Computed values

Mn2PtSn (space group F-43m) was studied in HSE06 (remark: not the ground state), where its magnetic moment per atom equals 2.3 μB/atom.
Within r2SCAN+rVV10, CsCl-type MnRh (+2.4% biaxial (110) strain at constant perpendicular cell length) is found to have a magnetic moment per atom of 2.1 μB/atom.
BaVZnF6 (space group P312) was studied in LDA, where its magnetic moment per atom equals 0.3 μB/atom.
Er2BiN2 (space group I4/mmm) (fixed Er2BiO2 cell) was studied in HSE06, where its magnetic moment per atom equals 1.5 μB/atom.
Within PBEsol+SOC, Pr2Co3CuB4 (space group C222) is found to have a magnetic moment per atom of 0.4 μB/atom.
Within r²SCAN, AgCuF6 (space group R-3) (under biaxial strain of +2.4% in the (11-20) plane) is found to have a magnetic moment per atom of 0.0 μB/atom.
Within rVV10, FeC2N2S2 (space group C2/m) (remark: not the ground state) is found to have a magnetic moment per atom of 0.6 μB/atom.
Fr2MnCdBrCl5 (space group Cm) was studied in PBEsol+SOC, where its magnetic moment per atom equals 0.5 μB/atom.
B2 CoSi (-0.5% axial strain in the [001] direction) was studied in HSE12s, where its magnetic moment per atom equals 0.5 μB/atom.
Mn2C (space group I4/mcm) was studied in LAK, where its magnetic moment per atom equals 1.8 μB/atom.
MgSc3Mn2 (space group P4/mmm) was studied in HSE06 (remark: doubtful: it relaxed to a cell whose proportions differ from the given one's by over 8%), where its magnetic moment per atom equals 1.2 μB/atom.
SrCr2C2 (space group I4/mmm) was studied in r²SCAN, where its magnetic moment per atom equals 0.8 μB/atom.
Within LDA, Mn3CdN (space group Pm-3m) (remark: not the ground state) is found to have a magnetic moment per atom of 0.7 μB/atom.
CrFe4Co (space group F-43m) (fixed CrFe4Pd cell) was studied in r²SCAN, where its magnetic moment per atom equals 2.6 μB/atom.
Within r²SCAN, RbCeS2 (space group R-3m) (+1.2% uniaxial strain along [1-100]) is found to have a magnetic moment per atom of 0.2 μB/atom.
Within optB86b-vdW, CoPt2 (space group Immm) is found to have a magnetic moment per atom of 0.9 μB/atom.